Computed values

compound; case; method; remark; Bader charge of the reacting Rh atom at the transition state [e]; Bader charge of the reacting Mo atom at the transition state [e]; Bader charge of the reacting Cl atom at the transition state [e]
bare Rh(111) surface; "reaction MoO2Cl2 → MoO2Cl* + Cl* at a full inhibitor layer of (dimethylamino)trimethylsilane (bound by SiMe3(NMe2) → SiC5H14N* + ½ H2; 2.0 per nm²), 0.99 nm² cell"; r2SCAN+rVV10; r2SCAN+rVV10's magnetism here may be an artefact; 0.01; 2.18; -0.56